Calculated properties

CoAuSi₂ in Pmn2₁, orthorhombic, Cu substituting for Au (Cu_Au), Cu doping level: 25% by WC (remark: doubtful: the average over energy may be far from the value at the Fermi level itself, and can even change the other way) -> DOS within ~0.4 eV of EF 0.320 states/eV per atom
V2S3Te in P3m1, neutral S-on-Te antisite, 24-atom cell by PBE+D3(BJ) -> DOS within ~0.4 eV of EF 0.557 states/eV per atom, electron spin polarization in an energy window around EF -25.04 %, net magnetic moment of the simulation cell (spin only) 6.479 Bohr magnetons, max. atomic spin moment ms 0.798 Bohr magnetons